Simulation summary

Within r2SCAN+D3(BJ), S-site Sb in sulfur trioxide in P2_1/c (1 of 8 replaced) is found to have a M_tot per cell of 1 μB and a largest local magnetic moment (spin contribution) of 0.802 μB.
SrCa3Zr4N8 in C2/m was studied in MACE-MPA-0 (machine-learned potential), where its volume per atom equals 13.7 Å³ per atom.
Cu substituting for Si in 1T-SiTe2 in P-3m1 (1 in 9) was studied in rMS-RPBEl (remark: doubtful: it includes the strain energy of another functional's geometry), where its energy of substitution equals 0.06 eV.
Within DFT-r2SCAN, the (10-10) CaCu2Si surface in P6_3/mmc (7.0 Å thin film) (remark: doubtful) is found to have a vacuum work function of 3.32 eV.